* RbInO2 [R-3m], element: In: r2SCAN mean screening shift of In 3d5/2 1.72 eV
* Ba<sub>31</sub>O<sub>30</sub>(OH)Br [I4mm, tetragonal]: PBE0 formation energy -2.54 eV per atom
* EuF<sub>2</sub> [Fm-3m, cubic]: r2SCAN bulk modulus 77 GPa [measured: bulk modulus = 64.4 GPa (fluorite, 300 K, adiabatic, ultrasonic pulse)]
* LiHgZn<sub>2</sub>AlS<sub>5</sub> [P1, triclinic]: PBEsol with ACBN0's U's mean U of the most electronegative anion's p shell by ACBN0 4.2 eV
* Ge<sub>2</sub>TeSe<sub>3</sub> [C2, monoclinic]: r²SCAN+rVV10 density 4.88 g/cm³, energy above competing phases 14 meV/atom, cohesive energy 3.35 eV/atom
* CsCuZn<sub>2</sub>Al<sub>2</sub>Te<sub>6</sub> [C222<sub>1</sub>, orthorhombic]: HSE06+D3 net magnetic moment 0.00 μB per atom
* Ti<sub>2</sub>Ir<sub>2</sub>PtZn [Cmmm, orthorhombic], (100) surface: r2SCAN surface energy 1.90 J/m²
* Li<sub>2</sub>Ca<sub>11</sub>Mg<sub>21</sub>Ge<sub>2</sub>O<sub>36</sub> [P3m1, trigonal], (10-11) surface: r2SCAN surface energy 1.53 J/m²
* La<sub>11</sub>Se<sub>12</sub>S<sub>4</sub> [P-4, tetragonal]: PBEsol volume 25.9 Å³ per atom
* Hf<sub>2</sub>Zr<sub>4</sub>Pb<sub>2</sub>SnC<sub>4</sub> [P-6m2, hexagonal]: PBEsol volume 17.1 Å³ per atom
* Bi<sub>3</sub>Mn<sub>2</sub>SbSeS<sub>7</sub> [P2<sub>1</sub>/m, monoclinic], (101) surface: r²SCAN+rVV10 ionization potential 5.02 eV
* BaZr5TlN [Pmmn]: PBEsol formation energy -0.56 eV per atom
* Au<sub>5</sub>Zn [Cmmm, orthorhombic]: r2SCAN shear modulus 18 GPa, Young's modulus 53 GPa
* GaAl3Sb2As2 [C2]: r²SCAN+rVV10 density 4.40 g/cm³, energy above competing phases 38 meV/atom, cohesive energy 3.62 eV/atom
* Tb<sub>2</sub>Al<sub>2</sub>Si<sub>3</sub> [R-3m, rhombohedral]: r2SCAN bulk modulus 77 GPa
* alpha-Dy<sub>2</sub>S<sub>3</sub>: r2SCAN (remark: 4f levels left out) theoretical least direct gap 1.07 eV [measured: band gap = 1.77 eV (orthorhombic)]